Calculated properties

Q: What does DD-PBE0 on HSE06 geometries give for O on As's site next to interstitial H in zinc-blende GaAs [F-43m] (charge +1, spin 1/2, about Cs symmetry) (remark: this charge is never the stable one)?
A: The net spin magnetization summed over all As sites is 0.27 electrons, the net spin magnetization summed over all Ga sites is 0.46 electrons, the net spin magnetization summed over all H sites is 0.22 electrons and the net spin magnetization summed over all O sites is 0.06 electrons.